Simulation summary

1. DyCr4Al8 [I4/mmm], (110) surface, ending in half a plane of Cr over 2 Al: DFT-r2SCAN outer atoms move out from slab middle (Cr) -0.11 Å
2. monoclinic HfO2 [P21/c, No. 14], pair made of a H interstitial defect and a missing O atom: PBE0 (remark: at or just beyond a band edge in HSE06) transition level above valence band (-2/-3) 6.16 eV, transition level below conduction band (-2/-3) 0.29 eV
3. Cd4Te3Se [R3m, No. 160], N incorporated on the Se sublattice, in the growth that favours it most: r2SCAN+rVV10 with HSE06 band edges formation energy with Fermi level in mid gap 3.04 eV
4. CuAlTeS [Cc, No. 9], Ni incorporated on the Cu sublattice: r2SCAN with HSE06 band edges emission width at 300 K (hole capture at charge -1) 0.25 eV